{"formula": "Al4P2AsSb", "sg": "Pmm2, orthorhombic", "xc": "PBE", "V/N [Å^3/atom]": 23.6}
{"formula": "Sn2CuPd5", "sg": "Pmm2, orthorhombic", "xc": "r2SCAN+rVV10", "DOS within ~0.2 eV of EF [states/eV per atom]": 0.378}